{"formula": "ordered Mg0.5Hg0.25Zn0.25O", "sg": "Pmn21", "xc": "HSE06", "net magnetization [μ_B/atom]": 0.0}
{"formula": "Th2As2S", "sg": "Pnma", "xc": "r2SCAN+rVV10", "net magnetization [μ_B/atom]": 0.0}
{"formula": "Mg2VB5", "sg": "Cmcm", "xc": "r²SCAN", "net magnetization [μ_B/atom]": 0.0}
{"formula": "Tl3ReO5", "sg": "P21", "xc": "r²SCAN", "net magnetization [μ_B/atom]": 0.0}
{"formula": "CaMgInSiAs", "sg": "P3m1", "xc": "r²SCAN", "net magnetization [μ_B/atom]": 0.0}
{"formula": "SnB2O5", "sg": "P21/c", "xc": "r²SCAN", "net magnetization [μ_B/atom]": 0.0}
{"formula": "Sr2Ca3V3O13", "sg": "P1", "xc": "r2SCAN+U", "net magnetization [μ_B/atom]": 0.0}
{"formula": "ordered Hf0.5Zr0.5FeRuSi", "sg": "P-4m2", "xc": "r²SCAN", "net magnetization [μ_B/atom]": 0.0}
{"formula": "Ba4TiBi4", "sg": "C2/c", "xc": "r2SCAN+rVV10", "net magnetization [μ_B/atom]": 0.0}
{"formula": "AlTi2Se4", "sg": "P21/m", "xc": "r2SCAN+rVV10", "remark": "the magnetic order is undecided", "net magnetization [μ_B/atom]": 0.2}
{"formula": "La4O5Te", "sg": "I-4", "xc": "r²SCAN", "net magnetization [μ_B/atom]": 0.0}
{"formula": "SrZn2N2", "sg": "Pnma", "xc": "HSE06", "net magnetization [μ_B/atom]": 0.0}
{"formula": "MgAu2HfO4", "sg": "C2/c", "xc": "r²SCAN", "net magnetization [μ_B/atom]": 0.0}
{"formula": "Eu3IrC4", "sg": "C2/m", "xc": "r2SCAN+rVV10", "remark": "the magnetic order is undecided", "net magnetization [μ_B/atom]": 2.7}
{"formula": "Cu4Mg8Al3SiSe16", "sg": "P1", "xc": "r2SCANh", "net magnetization [μ_B/atom]": 0.0}
{"formula": "YNi4In", "sg": "Cmmm", "xc": "r²SCAN", "net magnetization [μ_B/atom]": 0.0}